Simulation summary

Compound  Symmetry  Method  Result
monoclinic SiIBr2  C2/m, monoclinic  CAM-B3LYP  calculated min. direct gap 7.534 eV
tetragonal Pt3HgIn2  P4/mmm, tetragonal  GGA-PBEsol  mass density 16.18 g/cm3; avg. NN distance r_NN 2.823 Å; unit cell dimension a 3.054 Å; mean bond length between the Hg site and its 12 nearest neighbours 2.964 Å